Simulation summary

monoclinic SrSO$_{4}$ (P2$_{1}$/c, #14) (carriers: electrons) was studied in DFT-HSE06, where its effective mass m* of electrons along the axis of smallest mass from the HSE06 hybrid functional equals 0.48 mₑ, its HSE06 electron effective mass along the heaviest direction equals 0.50 mₑ, its assured electron density-of-states effective mass (HSE06) equals 0.48 mₑ, its N$_{v}$*K* (electrons, HSE06) equals 1, its assured n-type complexity factor calculated with the HSE06 hybrid functional equals 1 and its minimum vertical separation between the two lowest conduction bands near the CBM (HSE06) equals 1.17 eV.
Within DFT-HSE06, triclinic In$_{17}$PaMo$_{2}$TcO$_{36}$ (P1, #1) (carriers: electrons) (remark: without spin-orbit coupling) is found to have an effective mass m* of electrons along the axis of smallest mass from the HSE06 hybrid functional of 6.01 mₑ, a HSE06 electron effective mass along the heaviest direction of 10.57 mₑ, an assured electron density-of-states effective mass (HSE06) of 4.69 mₑ, a N$_{v}$*K* (electrons, HSE06) of 0.6, an assured n-type complexity factor calculated with the HSE06 hybrid functional of 0.6 and a minimum vertical separation between the two lowest conduction bands near the CBM (HSE06) of 0.04 eV.
Within DFT-HSE06, triclinic Sc$_{4}$Sn$_{3}$O$_{12}$ (P$\bar{1}$, #2) (carriers: electrons) is found to have an effective mass m* of electrons along the axis of smallest mass from the HSE06 hybrid functional of 0.44 mₑ, a HSE06 electron effective mass along the heaviest direction of 0.51 mₑ, an assured electron density-of-states effective mass (HSE06) of 0.45 mₑ, a N$_{v}$*K* (electrons, HSE06) of 1, an assured n-type complexity factor calculated with the HSE06 hybrid functional of 1 and a minimum vertical separation between the two lowest conduction bands near the CBM (HSE06) of 0.98 eV.
tetragonal Ga$_{4}$SnSb$_{2}$Te (I$\bar{4}$2m, #121) (carriers: electrons) was studied in DFT-HSE06, where its effective mass m* of electrons along the axis of smallest mass from the HSE06 hybrid functional equals 0.04 mₑ, its HSE06 electron effective mass along the heaviest direction equals 0.04 mₑ, its assured electron density-of-states effective mass (HSE06) equals 0.04 mₑ, its N$_{v}$*K* (electrons, HSE06) equals 0.9, its assured n-type complexity factor calculated with the HSE06 hybrid functional equals 0.9 and its minimum vertical separation between the two lowest conduction bands near the CBM (HSE06) equals 0.12 eV.
tetragonal Sr$_{2}$GeO$_{4}$ (I4/mmm, #139) (carriers: electrons) was studied in DFT-HSE06, where its effective mass m* of electrons along the axis of smallest mass from the HSE06 hybrid functional equals 0.38 mₑ, its HSE06 electron effective mass along the heaviest direction equals 0.48 mₑ, its assured electron density-of-states effective mass (HSE06) equals 0.40 mₑ, its N$_{v}$*K* (electrons, HSE06) equals 1, its assured n-type complexity factor calculated with the HSE06 hybrid functional equals 1 and its minimum vertical separation between the two lowest conduction bands near the CBM (HSE06) equals 2.19 eV.
Within DFT-HSE06, triclinic Ba$_{4}$Ge$_{5}$Si$_{3}$O$_{20}$ (P1, #1) (carriers: electrons) is found to have an effective mass m* of electrons along the axis of smallest mass from the HSE06 hybrid functional of 0.48 mₑ, a HSE06 electron effective mass along the heaviest direction of 0.57 mₑ, an assured electron density-of-states effective mass (HSE06) of 0.51 mₑ, a N$_{v}$*K* (electrons, HSE06) of 1, an assured n-type complexity factor calculated with the HSE06 hybrid functional of 1 and a minimum vertical separation between the two lowest conduction bands near the CBM (HSE06) of 0.74 eV.
cubic Sn(SO$_{4}$)$_{2}$ (Pa$\bar{3}$, #205) (carriers: electrons) was studied in DFT-HSE06, where its effective mass m* of electrons along the axis of smallest mass from the HSE06 hybrid functional equals 0.38 mₑ, its HSE06 electron effective mass along the heaviest direction equals 0.38 mₑ, its assured electron density-of-states effective mass (HSE06) equals 0.37 mₑ, its N$_{v}$*K* (electrons, HSE06) equals 1, its assured n-type complexity factor calculated with the HSE06 hybrid functional equals 1 and its minimum vertical separation between the two lowest conduction bands near the CBM (HSE06) equals 2.58 eV.
Within DFT-HSE06, monoclinic PoTeO$_{4}$ (P2$_{1}$/c, #14) (carriers: electrons) is found to have an effective mass m* of electrons along the axis of smallest mass from the HSE06 hybrid functional of 0.63 mₑ, a HSE06 electron effective mass along the heaviest direction of 4.50 mₑ, an assured electron density-of-states effective mass (HSE06) of 1.76 mₑ, a N$_{v}$*K* (electrons, HSE06) of 2.5, an assured n-type complexity factor calculated with the HSE06 hybrid functional of 2.2 and a minimum vertical separation between the two lowest conduction bands near the CBM (HSE06) of 0.01 eV.